{"compound": "RbLi2BiCl6", "space_group": "R-3", "system": "(11-20) surface, 13.1 Å film", "method": "r²SCAN", "remark": "doubtful: the cells may differ in a second way, such as a distortion that only some of them made, so their differences needn't come from the stated change", "ionization energy [eV]": 7.2}
{"compound": "trigonal NbW2AlN4(11-20)", "space_group": "P3m1, #156", "system": "t_film = 4.5 Å", "method": "PBEsol", "ionization energy [eV]": 3.6}
{"compound": "orthorhombic YCuO3(100)", "space_group": "Pnma, #62", "system": "t_film = 12.4 Å", "method": "PBEsol", "ionization energy [eV]": 5.9}
{"compound": "trigonal SrZnBiH(11-20)", "space_group": "P3m1, #156", "system": "t_film = 13.5 Å", "method": "r2SCAN+D4", "ionization energy [eV]": 4.4}
{"compound": "rhombohedral AlPSe3", "space_group": "R3, #146", "system": "two-dimensional (2D) nanosheet, 2-layer", "method": "r2SCAN+D3(BJ)", "remark": "doubtful", "ionization energy [eV]": 4.3}
{"compound": "monoclinic W3MoS7Se", "space_group": "Pm, #6", "system": "two-dimensional (2D) nanosheet, thickness 1 layer", "method": "rev-vdW-DF2", "remark": "doubtful", "ionization energy [eV]": 5.8}
{"compound": "orthorhombic germanium disulphide(010)", "space_group": "Fdd2, #43", "system": "t_film = 9.4 Å", "method": "optB88-vdW", "ionization energy [eV]": 6.4}
{"compound": "hexagonal RbK2Bi(11-20)", "space_group": "P-6m2, #187", "system": "t_film = 9.3 Å", "method": "r²SCAN", "ionization energy [eV]": 2.7}